the reaction Rh(EtCp)* → Rh* + (EtCp)* on Rh(100) was studied in harmonic transition-state theory on r2SCAN+rVV10//rev-vdW-DF2 (remark: the same calculation in rev-vdW-DF2 missed its lab check on barriers; DFT didn't follow the whole path), where its log10 of the forward rate constant in s⁻¹ at 200 °C equals 3.1, its log10 of the forward rate constant in s⁻¹ at 300 °C equals 4.7, its log10 of the forward rate constant in s⁻¹ at 400 °C equals 5.8 and its base-10 logarithm of the per-site reverse rate constant in s⁻¹ at 300 °C and unit coverages equals 1.3.
Within harmonic transition-state theory on RPBE//rev-vdW-DF2, the reaction Ru(dmbd)(CO)3* → Ru(CO)3* + dmbd* on Al/Ru-terminated RuAl(110) (dmbd: 2,3-dimethylbutadiene) (remark: only an estimate, as no saddle converged) is found to have a log10 of the forward rate constant in s⁻¹ at 200 °C of 2.0, a log10 of the forward rate constant in s⁻¹ at 300 °C of 4.1, a log10 of the forward rate constant in s⁻¹ at 400 °C of 5.6, a base-10 logarithm of the per-site reverse rate constant in s⁻¹ at 300 °C and unit coverages of -6.7 and a base-10 logarithm of the reactive sticking coefficient at 300 °C of -12.4.
Within harmonic transition-state theory on rev-vdW-DF2, HBr(ads) → Br(ads) + H(ads) on Si-terminated HfSi(210) in the b < c < a axis setting (remark: this method missed its lab check on barriers; the saddle is mainly another motion than the bond's breaking) is found to have a log10 of the forward rate constant in s⁻¹ at 200 °C of 12.9, a log10 of the forward rate constant in s⁻¹ at 300 °C of 12.9, a log10 of the forward rate constant in s⁻¹ at 400 °C of 12.9, a base-10 logarithm of the per-site reverse rate constant in s⁻¹ at 300 °C and unit coverages of 0.5 and a base-10 logarithm of the reactive sticking coefficient at 300 °C of 0.0.
Within harmonic transition-state theory on r2SCAN+rVV10//rev-vdW-DF2, the reaction SiH3Cl* → SiH2Cl* + H* on Si-terminated MnP-type RhSi(011) (axes b < a < c) precovered with 4.4 PF3 per nm² (1.58 nm² cell) (remark: the same calculation in rev-vdW-DF2 missed its lab check on clean surfaces' barriers; an adsorbed state may be short-lived) is found to have a log10 of the forward rate constant in s⁻¹ at 200 °C of 11.5, a log10 of the forward rate constant in s⁻¹ at 300 °C of 11.4 and a log10 of the forward rate constant in s⁻¹ at 400 °C of 11.3.